Mo2CoGa3 (space group P4132)
functional: DFT (LDA)
total magnetic moment per atom: 0.00 μB per atom

BaZnAl4Si2 (space group P4/mmm, tetragonal)
functional: DFT (r2SCAN)
total magnetic moment per atom: 0.00 μB per atom

TiNbN2 (space group P4/nmm, tetragonal)
functional: DFT (r2SCAN)
total magnetic moment per atom: 0.00 μB per atom

Ba6Mg19Al4 (space group R3m, rhombohedral)
functional: DFT (r2SCAN)
remark: the magnetic order is undecided
total magnetic moment per atom: 0.03 μB per atom

KCdCl3 (space group Pnma)
functional: r²SCAN+rVV10
total magnetic moment per atom: 0.00 μB per atom

SnTa2O6 (space group P2_1/m, monoclinic)
functional: DFT (r2SCAN)
total magnetic moment per atom: 0.00 μB per atom

Nb31C32 (space group Pm-3m, cubic)
functional: DFT (r2SCAN)
total magnetic moment per atom: 0.00 μB per atom

Li3Ti3Ta5Ir8Si8 (space group Pmm2)
functional: DFT (r2SCAN)
total magnetic moment per atom: 0.00 μB per atom

Ba3Pb2TiO9 (space group P-3m1, trigonal)
functional: hybrid DFT (HSE06)
total magnetic moment per atom: 0.00 μB per atom

Pt3B (space group P6_3/mcm, hexagonal)
functional: DFT (r2SCAN)
total magnetic moment per atom: 0.00 μB per atom

RaBa14Bi6In6UO42 (space group R-3, rhombohedral)
functional: r²SCANh
total magnetic moment per atom: 0.00 μB per atom

Ba5Sb4Te3 (space group P-3m1)
functional: DFT-PBEsol
total magnetic moment per atom: 0.00 μB per atom

LiZnSiPN4 (space group I-4, tetragonal)
functional: DFT (r2SCAN)
total magnetic moment per atom: 0.00 μB per atom

NaLi2Ti6B14 (space group R-3m, rhombohedral)
functional: DFT (r2SCAN)
total magnetic moment per atom: 0.00 μB per atom

ScOs5Al7 (space group I4mm, tetragonal)
functional: DFT (r2SCAN)
total magnetic moment per atom: 0.00 μB per atom

Ti5C4Bi (space group P6_3/mmc, hexagonal)
functional: DFT (r2SCAN)
total magnetic moment per atom: 0.00 μB per atom